Simulation summary

Ru₂Al₃ (#139), freestanding 0.75-nm-diameter nanowire oriented along the [100] direction, 10-atom Al₆Ru₄ repeat unit by PBEsol on rescaled r²SCAN geometries (remark: functionals differ widely on its moments) → largest atomic moment, m_max 0.00 Bohr magnetons